Calculated properties

Within DFT-LDA, the (110) surface of CdO (F-43m) (7.2 Å film) is found to have an electron affinity χ of 5.55 eV.